Computed values

Q: What does DFT-PBEsol give for Sr2Y2CP2 (space group #187)?
A: The density of electronic states g(E) within roughly 0.4 eV on either side of the Fermi level is 0.277 states/eV per atom.

Task: estimate the DFT-PBEsol result for Si11C (space group #8).
Answer: density of electronic states g(E) within roughly 0.4 eV on either side of the Fermi level 0.093 states/eV per atom